{"formula": "Ca2Ni6GeC", "sg": "R-3m, rhombohedral", "xc": "r2SCAN meta-GGA", "formation enthalpy [eV atom⁻¹]": -0.3}
{"formula": "Zr2Cr2Si2C", "sg": "C2/m, monoclinic", "xc": "r2SCAN meta-GGA", "formation enthalpy [eV atom⁻¹]": -0.6}
{"formula": "RhZr6Br15", "sg": "Im-3m, cubic", "xc": "r2SCAN+rVV10", "formation enthalpy [eV atom⁻¹]": -1.5}
{"formula": "C8H7CuF3N4O4S", "sg": "Cc", "xc": "r2SCAN+rVV10", "formation enthalpy [eV atom⁻¹]": -0.5}
{"formula": "TiVCu4In2", "sg": "P4/mmm, tetragonal", "xc": "r2SCAN meta-GGA", "formation enthalpy [eV atom⁻¹]": 0.0}
{"formula": "Tl5PaTe4", "sg": "C2/m, monoclinic", "xc": "r2SCAN+rVV10", "formation enthalpy [eV atom⁻¹]": -0.5}
{"formula": "V3Pd4", "sg": "P6/mmm, hexagonal", "xc": "r2SCAN meta-GGA", "formation enthalpy [eV atom⁻¹]": -0.2}
{"formula": "Hf8C4N", "sg": "R-3m, rhombohedral", "xc": "r2SCAN meta-GGA", "formation enthalpy [eV atom⁻¹]": -1.0}
{"formula": "Cm2ReO5", "sg": "I4/m, tetragonal", "xc": "r2SCAN meta-GGA", "formation enthalpy [eV atom⁻¹]": -2.9}
{"formula": "Tl2TeI2Cl4", "sg": "I4/m", "xc": "r2SCAN+rVV10", "formation enthalpy [eV atom⁻¹]": -0.8}
{"formula": "K2CaCeSe4", "sg": "P2/m, monoclinic", "xc": "r2SCAN+rVV10", "formation enthalpy [eV atom⁻¹]": -1.9}
{"formula": "NbCoSi", "sg": "P4/nmm, tetragonal", "xc": "r2SCAN meta-GGA", "formation enthalpy [eV atom⁻¹]": -0.6}
{"formula": "Sr2CdAsP", "sg": "Cmc21, orthorhombic", "xc": "r2SCAN+rVV10", "formation enthalpy [eV atom⁻¹]": -1.1}
{"formula": "Tl2MnAuBr6", "sg": "P1", "xc": "r2SCAN+U+rVV10", "formation enthalpy [eV atom⁻¹]": -0.7}
{"formula": "Nb2FePd9", "sg": "P4/mmm, tetragonal", "xc": "r2SCAN meta-GGA", "formation enthalpy [eV atom⁻¹]": -0.3}
{"formula": "La2CuTi3O10", "sg": "I-4m2, tetragonal", "xc": "r2SCAN+U", "formation enthalpy [eV atom⁻¹]": -3.2}
{"formula": "Ba2Ca3Bi4", "sg": "P21/c, monoclinic", "xc": "r2SCAN+rVV10", "formation enthalpy [eV atom⁻¹]": -1.1}
{"formula": "Ba2Sr3CaMg2Si4O16", "sg": "Pm, monoclinic", "xc": "r2SCAN meta-GGA", "formation enthalpy [eV atom⁻¹]": -3.3}
{"formula": "NaCaPaO4", "sg": "Imma, orthorhombic", "xc": "r2SCAN meta-GGA", "formation enthalpy [eV atom⁻¹]": -3.3}
{"formula": "Ag4ZnAl3", "sg": "I4/mmm, tetragonal", "xc": "r2SCAN meta-GGA", "formation enthalpy [eV atom⁻¹]": 0.0}
{"formula": "Zn3Al5", "sg": "P4/mmm, tetragonal", "xc": "r2SCAN meta-GGA", "formation enthalpy [eV atom⁻¹]": 0.0}
{"formula": "LiSb4F13", "sg": "I-4, tetragonal", "xc": "r2SCAN meta-GGA", "formation enthalpy [eV atom⁻¹]": -2.5}
{"formula": "SrPaNbO6", "sg": "P-31c", "xc": "r2SCAN meta-GGA", "formation enthalpy [eV atom⁻¹]": -3.4}
{"formula": "Ca2CoNb2O8", "sg": "C2/c, monoclinic", "xc": "r2SCAN+U", "formation enthalpy [eV atom⁻¹]": -2.9}
{"formula": "Ni2IrInB", "sg": "P4/mmm", "xc": "r2SCAN meta-GGA", "formation enthalpy [eV atom⁻¹]": -0.2}
{"formula": "Li7W5O16", "sg": "P1, triclinic", "xc": "r2SCAN+U", "formation enthalpy [eV atom⁻¹]": -2.2}
{"formula": "Ba2MgPd4Ga3", "sg": "P-4m2, tetragonal", "xc": "r2SCAN meta-GGA", "formation enthalpy [eV atom⁻¹]": -0.7}
{"formula": "Gd2RuB6", "sg": "Pbam", "xc": "r2SCAN meta-GGA", "formation enthalpy [eV atom⁻¹]": -0.7}
{"formula": "Ir", "sg": "P63/mmc, hexagonal", "xc": "r2SCAN meta-GGA", "formation enthalpy [eV atom⁻¹]": 0.0}
{"formula": "NaSrFe4As4", "sg": "Cmmm", "xc": "r2SCAN meta-GGA", "formation enthalpy [eV atom⁻¹]": -0.5}
{"formula": "Ba3Rh2Zn4", "sg": "C2/m, monoclinic", "xc": "r2SCAN meta-GGA", "formation enthalpy [eV atom⁻¹]": -0.3}
{"formula": "Cs3Au3Ga", "sg": "C2/m, monoclinic", "xc": "r2SCAN meta-GGA", "formation enthalpy [eV atom⁻¹]": -0.3}